Hf0.5Zr0.5O2 with the monoclinic P21/c structure, Mg acceptors on 3.12% of the cation sublattice, O-site vacancies (1.56%) providing charge compensation, in-plane lattice fixed to the polar phase's (001) plane at -2% biaxial strain, most stable orientation of this phase, one Zr16Hf15MgO63 special quasirandom structure by DFT-PBEsol (remark: not checked against measurements) → calculated band gap (counting any defect levels) 3.75 eV
a-InGaZnO4 cooled at a rate of 270 × 10¹² K/s, metal with a share of the trapped electrons at interstitial H (charge -1; with two electrons trapped on metals) by LAK ΔSCF on r2SCAN geometries (remark: not checked against measurements; a learned potential made the glass; some sites include a lasting rearrangement of the glass; most sites are probably less stable than at charge +1) → scatter (1σ) of the core-level Ga 2p binding-energy shift (over 8 sites where that is Ga) 0.28 eV
intermediate in the aqueous cleavage of the Si-C bond of SiF-CH2 at a corner of the cage Si4(CH2)6, whose other corners bear H (a cluster model of SiC) by F⁻, 3 further explicit waters, etchant at 1 mol/L, associative path; at this point: adduct by ωB97M-V/SMD//B3LYP-D4 → Si-C Wiberg bond order (bond to the leaving group) 0.78, intrinsic atomic orbital charge on the central Si 1.61 e, intrinsic atomic orbital charge on the leaving C -1.09 e
As(C2H4NO2)(OH)5⁻ (aq), octahedral, singlet, ligand bound by 1 amine N; ligand, in any protonation state: glycinate by ωB97M-V/SMD//B3LYP-D4 with no outer waters → HOMO energy -9.897 eV, LUMO energy (may be a diffuse state) 0.684 eV, continuum solvation energy -320.7 kJ/mol, dipole moment (about the center of mass) 9.80 D
gas-phase reaction W(NtBu)2(OiPr)2 → W(NtBu)2H(OiPr) + Me2CO by ωB97M-V//PBE0-D3(BJ) (remark: not checked against measurements) → reaction enthalpy at 298 K 140.1 kJ/mol, Gibbs energy of reaction at 298 K and 1 bar 81 kJ/mol, Gibbs energy of reaction at 500 K and 1 bar 40 kJ/mol, Gibbs energy of reaction at 700 K and 1 bar -2 kJ/mol
an adlayer of NiCp on Ni/Si-terminated NiSi(010) (axes b < a < c), 1.16 nm² cell by optB88-vdW//rev-vdW-DF2 (remark: not checked against measurements) → mean formation energy per adsorbate (0.9 per nm², against Ni(s), CH4(g) and H2(g)) 4.13 eV, mean formation energy per adsorbate (1.7 per nm², against Ni(s), CH4(g) and H2(g)) 4.25 eV, mean formation energy per adsorbate (2.6 per nm², against Ni(s), CH4(g) and H2(g)) 4.32 eV
OsSi (Pm-3m), off-center C on Si's site by r2SCAN + defect scattering theory (remark: not checked against measurements; spin-orbit coupling would change it) → residual resistivity in the dilute limit 9.26 μΩ cm per at.%
gaseous GaH(OMe), name: hydrido(methoxo)gallium by B2GP-PLYP-D3(BJ)//ωB97X-D3(BJ) (remark: not checked against measurements) → vertical ionization energy 8.06 eV, adiabatic ionization energy 7.01 eV, vertical electron affinity 0.97 eV, adiabatic electron affinity 1.43 eV, anion vertical detachment energy 1.82 eV
dissociative attachment process e + GaCl3(OH2) → Cl⁻ + GaCl2(OH2) in the gas phase by B2GP-PLYP-D3(BJ)//ωB97X-D3(BJ) (remark: not checked against measurements) → thermochemical threshold energy at 0 K 0.81 eV
polar o-ZrO2 co-doped on the cation sublattice with Gd (3.12%) and Nb (3.12%), zero external stress, random alloy modelled by one Zr30GdNbO64 SQS by r2SCAN+rVV10 → effective coordination number of O 3.4, mean bond length of O 2.143 Å
Sn_3 cluster on the clean MgO(100) surface, lowest-energy structure found, unreacted with the surface by DFT-PBEsol (remark: the same calculation in r2SCAN+rVV10 missed its lab check; the program warned about an electronic state) → binding energy per atom against free atoms (positive if bound) 2.57 eV
InMe3 adsorbed on amorphous SiO2 with 4.1 Si-CH3 per nm², molecularly adsorbed at 0.69 per nm² by HSE06-D3//r2SCAN+rVV10 (remark: not checked against measurements; one small patch, and a learned potential made the glass; at best metastable, as a reacted form is lower in r2SCAN+rVV10) → adsorption energy (negative if bound) -0.75 eV